Calculated properties

With one-shot HSE06 on r2SCAN+rVV10 orbitals and geometries, we obtain for an unsupported 6-cation-layer (111) slab cleaved from ferroelectric o-ZrO2 (Pca21) (polar axis c, with 1 × (OH⁻ added on the positive face and H⁺ added on the negative face), doped with 1 Ge for Zr per 46 Å² cell, dopants in the outermost cation layer at the polarization's negative face) (remark: the same calculation in r2SCAN+rVV10 missed its lab check; includes a lasting rearrangement of the host) a segregation energy from the film's middle (negative if favorable) of -0.536 eV per Ge.